Q: What does HSE06 give for SrRh2SiGe (space group I4mm, no. 107)?
A: The mean density of states in a window of roughly ±0.4 eV centred on EF is 0.242 states/eV per atom.

Q: What does HSE06 give for the (100) HfMn2P2 surface (space group I4/mmm, no. 139) (slab thickness = 3.8 Å)?
A: The calculated energy gap is 0.00 eV.

Task: estimate the r2SCAN+SOC result for the (11-20) surface of Y4PtZn2Al (space group R-3m) (12.4 Å film).
Answer: mean density of states in a window of roughly ±0.2 eV centred on EF 0.623 states/eV per atom

Task: estimate the GGA-PBEsol result for the (010) Mn5FeCo6 surface (space group Cmmm, no. 65) (slab thickness = 6.0 Å).
Answer: mean density of states in a window of roughly ±0.2 eV centred on EF 1.227 states/eV per atom, DOS spin polarization near EF 27.64 % and largest atomic spin magnetic moment 3.227 Bohr magnetons

Task: estimate the LAK result for an Y dopant on a Hf site in Hf4Ru7Ge6 (space group Im-3m, no. 229) (1 of 8 replaced).
Answer: mean density of states in a window of roughly ±0.4 eV centred on EF 0.451 states/eV per atom

Q: What does GGA-PBEsol give for the (010) ScAgF4 surface (space group P21/c, no. 14) (slab thickness = 7.8 Å)?
A: The E_vac − E_VBM is 6.53 eV.

Q: What does GGA-PBEsol give for a (100) film of Ti3GaAl2 (about 8 Å thick ({112} on the underlying tetragonal axes))?
A: The work function Φ is 4.00 eV.

Q: What does SevenNet-0+D3(BJ) (machine-learned potential) give for ScAgS2 (space group P3m1, no. 156)?
A: The volume per atom is 20.1 A^3/atom.